Computed values

HSE06 on r²SCAN+rVV10 geometries run on polar orthorhombic (Pca21) ZrO2 with S on 6.25% of the anion sites, lowest unconstrained ferroelectric switching pathway identified for 32 f.u., Zr32O60S4 supercell, zero external stress (remark: not checked against measurements) finished: switching barrier = 25.8 meV per formula unit
DFT (r2SCAN) run on HfO2:Sr (Pca2₁, 6.25% cation-site substitution, 3.12% of O sites vacant for charge balance), ε = -2% (biaxial), (001) film, Hf30Sr2O62 SQS supercell, uniform P reversal, spacer and polar layers trading places (remark: not checked against measurements) finished: switching barrier = 84.0 meV per formula unit, energy of the reversed state relative to the start, with the dopants left in place = 67.4 meV per formula unit, spontaneous polarization (half the charge switched along c) = 50.2 μC/cm²
DFT (PBEsol) run on wurtzite GaN with In on 16.7% of the cation sites, (0001) film at -3% biaxial strain, one quasi-random Ga40In8N48 cell, lowest unconstrained path found for polarization reversal in 48 formula units (remark: not checked against measurements) finished: switching barrier = 126.4 meV per formula unit
r²SCAN+rVV10 run on wurtzite-structure ZnO with 2.08% cation-site occupancy by tin and 2.08% charge-compensating metal-site vacancies, cell relaxed to zero stress, single Zn46SnO48 SQS, all units switched together via the layered hexagonal phase (remark: not checked against measurements) finished: switching barrier = 76.1 meV per formula unit, energy of the reversed state relative to the start, with the dopants left in place = 0.0 meV per formula unit, spontaneous polarization (half the charge switched along c) = 80.6 μC/cm²
DFT (PBEsol) run on polar orthorhombic (Pca21) ZrO2 with Ga on 6.25% of the cation sites and compensating vacancies on 1.56% of the O sites, (001) film at -1% biaxial strain, one quasi-random Zr30Ga2O63 cell, uniform polarization reversal with the polar and spacer layers swapping roles (remark: not checked against measurements) finished: switching barrier = 32.3 meV per formula unit, energy of the reversed state relative to the start, with the dopants left in place = 25.1 meV per formula unit, spontaneous polarization (half the charge switched along c) = 47.7 μC/cm²
HSE06 on r²SCAN+rVV10 geometries run on wurtzite-structure Zn0.67Mg0.33O with 4.17% cation-site occupancy by aluminum and 2.08% charge-compensating metal-site vacancies, cell relaxed to zero stress, single Zn29Mg16Al2O48 SQS, all units switched together via the layered hexagonal phase (remark: not checked against measurements) finished: switching barrier = 57.7 meV per formula unit
HSE06 on r²SCAN+rVV10 geometries run on Hf0.75Zr0.25O2:Sr (Pca2₁, 3.12% cation-site substitution, 1.56% of O sites vacant for charge balance), stress-free, single Hf23Zr8SrO63 special quasirandom structure, lowest-barrier path found without constraints for polarization reversal in 32 formula units (remark: not checked against measurements) finished: switching barrier = 62.5 meV per formula unit
HSE06 on r²SCAN+rVV10 geometries run on Ca/Hf co-substituted wurtzite AlN with cation-site fractions of 16.7% Ca and 16.7% Hf, film orientation (0001), +1% biaxial strain, single quasi-random Al32Ca8Hf8N48 supercell, lowest unconstrained path located for switching 48 formula units (remark: not checked against measurements) finished: switching barrier = 42.6 meV per formula unit
DFT-LDA run on Mg/Si co-substituted wurtzite AlN with cation-site fractions of 16.7% Mg and 16.7% Si, (0001)-oriented film at +3% epitaxial strain, biaxial, one Al32Mg8Si8N48 special quasirandom structure, uniform switching through the hexagonal layered (h-BN-type) phase (remark: not checked against measurements) finished: switching barrier = 199.8 meV per formula unit, energy of the reversed state relative to the start, with the dopants left in place = 0.8 meV per formula unit, spontaneous polarization (half the charge switched along c) = 120.4 μC/cm²
DFT-LDA run on Ca/Mo co-substituted Pca2₁ HfO2 (Ca on 3.12% of cation sites, Mo on 3.12% of cation sites), stress-free, single Hf30CaMoO64 special quasirandom structure, collective polarization reversal through the nonpolar tetragonal intermediate (remark: not checked against measurements) finished: switching barrier = 59.0 meV per formula unit, energy of the reversed state relative to the start, with the dopants left in place = -3.1 meV per formula unit, spontaneous polarization (half the charge switched along c) = 56.6 μC/cm²
r²SCAN+rVV10 run on Mg/Nb co-substituted Pca2₁ HfO2 (Mg on 3.12% of cation sites, Nb on 6.25% of cation sites), stress-free, single Hf29Nb2MgO64 special quasirandom structure, collective polarization reversal through the nonpolar tetragonal intermediate (remark: not checked against measurements) finished: switching barrier = 71.1 meV per formula unit, energy of the reversed state relative to the start, with the dopants left in place = -1.0 meV per formula unit, spontaneous polarization (half the charge switched along c) = 54.0 μC/cm²
HSE06 on r²SCAN+rVV10 geometries run on HfO2:Gd (Pca2₁, 12.5% cation-site substitution, 3.12% of O sites vacant for charge balance), ε = -2% (biaxial), (111) film, Hf28Gd4O62 SQS supercell, uniform P reversal, spacer and polar layers trading places (remark: not checked against measurements; includes an atom's hop to another site) finished: switching barrier = 57.7 meV per formula unit
DFT-LDA run on noncentrosymmetric orthorhombic Pca2₁ polymorph of Hf0.5Zr0.5O2, (101) film with εxx = εyy = -1% in the film plane, one Hf16Zr16O64 SQS supercell, all polar units switched together via the tetragonal phase (remark: not checked against measurements) finished: switching barrier = 61.5 meV per formula unit, spontaneous polarization (half the charge switched along c) = 58.9 μC/cm²
DFT (PBEsol) run on ferroelectric orthorhombic (Pca2_1) HfO2 with 3.12% uncompensated oxygen vacancies (per O site), (111)-oriented film under +2% in-plane biaxial strain, Hf32O62 cell, homogeneous polarization reversal in which the polar layers become spacers and the spacers become polar (remark: not checked against measurements; another path to the same state is lower) finished: switching barrier = 79.9 meV per formula unit
r²SCAN+rVV10 run on La/Cl co-substituted polar orthorhombic ZrO2, La at 3.12% of the cation sublattice and Cl at 1.56% of the anion sublattice, stress-free, single Zr31LaO63Cl special quasirandom structure, collective polarization reversal through the nonpolar tetragonal intermediate (remark: not checked against measurements) finished: switching barrier = 55.9 meV per formula unit, energy of the reversed state relative to the start, with the dopants left in place = 11.5 meV per formula unit, spontaneous polarization (half the charge switched along c) = 51.9 μC/cm²
DFT (r2SCAN) run on ZrO2:Be (Pca2₁, 3.12% cation-site substitution, 1.56% of O sites vacant for charge balance), (001) film with εxx = εyy = 0% in the film plane, one Zr31BeO63 SQS supercell, all polar units switched together via the tetragonal phase (remark: not checked against measurements) finished: switching barrier = 22.5 meV per formula unit, energy of the reversed state relative to the start, with the dopants left in place = 4.7 meV per formula unit, spontaneous polarization (half the charge switched along c) = 46.5 μC/cm²
r²SCAN+rVV10 run on Li/Sc co-substituted wurtzite ZnO with cation-site fractions of 4.17% Li and 4.17% Sc, cell relaxed to zero stress, single Zn44Li2Sc2O48 SQS, all units switched together via the layered hexagonal phase (remark: not checked against measurements) finished: switching barrier = 80.0 meV per formula unit, energy of the reversed state relative to the start, with the dopants left in place = -0.3 meV per formula unit, spontaneous polarization (half the charge switched along c) = 83.8 μC/cm²
DFT (PBEsol) run on polar orthorhombic HfO2 (space group 29) with a cation-site Ce fraction of 12.5%, 0% biaxially strained (111) film, disorder represented by a single Hf28Ce4O64 SQS, concerted polarization flip via Pbcm as the oxygens pass between cations from one side of their plane to the other (remark: not checked against measurements) finished: switching barrier = 166.6 meV per formula unit, energy of the reversed state relative to the start, with the dopants left in place = -0.3 meV per formula unit, spontaneous polarization (half the charge switched along c) = 71.5 μC/cm²
r²SCAN+rVV10 run on polar orthorhombic ZrO2 (space group 29) with a cation-site Ce fraction of 12.5%, ε = -2% (biaxial), (001) film, Zr28Ce4O64 SQS supercell, uniform P reversal, spacer and polar layers trading places (remark: not checked against measurements) finished: switching barrier = 25.4 meV per formula unit, energy of the reversed state relative to the start, with the dopants left in place = 6.8 meV per formula unit, spontaneous polarization (half the charge switched along c) = 53.0 μC/cm²
HSE06 on r²SCAN+rVV10 geometries run on HfO2:Lu (Pca2₁, 6.25% cation-site substitution, 1.56% of O sites vacant for charge balance), film orientation (111), +2% biaxial strain, single quasi-random Hf30Lu2O63 supercell, lowest unconstrained path located for switching 32 formula units (remark: not checked against measurements; the path passes a structure below both polar states) finished: switching barrier = 33.1 meV per formula unit
HSE06 on r²SCAN+rVV10 geometries run on HfO2:La (Pca2₁, 6.25% cation-site substitution, 1.56% of O sites vacant for charge balance), film orientation (001), -2% biaxial strain, single quasi-random Hf30La2O63 supercell, lowest unconstrained path located for switching 32 formula units (remark: not checked against measurements) finished: switching barrier = 31.2 meV per formula unit
HSE06 on r²SCAN+rVV10 geometries run on Y/H co-substituted polar orthorhombic ZrO2, Y at 6.25% of the cation sublattice and H at 3.12% of the anion sublattice, cell relaxed to zero stress, single Zr30Y2O62H2 SQS, all units switched together through Pbcm, oxygen penetrating the cation planes (remark: not checked against measurements) finished: switching barrier = 157.7 meV per formula unit
DFT (PBEsol) run on wurtzite ZnS containing 16.7 at.% magnesium relative to total cations, cell relaxed to zero stress, single Zn40Mg8S48 SQS, all units switched together via the layered hexagonal phase (remark: not checked against measurements) finished: switching barrier = 286.7 meV per formula unit, energy of the reversed state relative to the start, with the dopants left in place = 0.1 meV per formula unit
r²SCAN+rVV10 run on wurtzite-structure Al0.75Sc0.25N with 6.25% cation-site occupancy by zirconium and 2.08% charge-compensating metal-site vacancies, (0001)-oriented film at +1% epitaxial strain, biaxial, one Al32Sc12Zr3N48 special quasirandom structure, uniform switching through the hexagonal layered (h-BN-type) phase (remark: not checked against measurements) finished: switching barrier = 150.5 meV per formula unit, energy of the reversed state relative to the start, with the dopants left in place = 9.2 meV per formula unit, spontaneous polarization (half the charge switched along c) = 94.7 μC/cm²